{"compound": "Rb2ZnCl4", "space_group": "I4/mmm, no. 139", "method": "r²SCAN", "electron band mass [mₑ]": 0.53}